Computed values

Q: What does PBE+U give for tetragonal Rb₂Fe₂Zn₄O₇ (P4₂/mnm)?
A: The unit-cell parameter a is 11.08 Å and the length of lattice vector c is 3.462 Å.

Task: estimate the GGA-PBEsol result for orthorhombic Hf₃TiN₂ (Amm2) (-1.2% uniaxial strain along [001]).
Answer: unit-cell parameter a 3.182 Å, b 7.517 Å, length of lattice vector c 7.134 Å, ρ_calc 11.90 g/cm3, avg. NN distance rNN 2.137 Å and shortest N–neighbor distance in the first coordination shell 2.072 Å